Computed values

formula	case	theory	oxygen vacancy migration energy E_m (machine-learning interatomic potential) [eV]
rhombohedral strontium uranate	ion: O, by: vacancy	the learned potential PET-OMat (on structures that it relaxed and DFT didn't)	0.06